According to hybrid DFT (HSE06), Ga on Zr's site next to N on O's site in monoclinic ZrO2 in P21/c (charge +3, spin 1/2, on the O site with 3 Zr at a mean 2.09 Å, about C1 symmetry, nucleus: Zr with 6 O at 2.00 to 2.29 Å and 1 N at 2.79 Å, 2.79 Å from the atom with the most spin) (remark: the isotropic part is numerically unsure by about 3 MHz; the isotropic part lacks core polarization) has a ⁹¹Zr Fermi contact term A_iso of 6.93 MHz. At the hybrid DFT (HSE06) level, the Ta-N pair (TaHf–NO) in HZO in Pc (polar orthorhombic phase, Hf and Zr in alternate (001) planes, charge +1, spin 1/2, on the O site with 2 Hf and 1 Zr at a mean 2.11 Å, about C1 symmetry, nucleus: Zr with 6 O at 2.03 to 2.26 Å and 1 N at 2.28 Å, 2.28 Å from the atom with the most spin) (remark: hardly checked against measurements for such a metal; this charge is never the stable one; the isotropic part is numerically unsure by about 3 MHz; the isotropic part lacks core polarization) shows a ⁹¹Zr Fermi contact term A_iso of 9.11 MHz.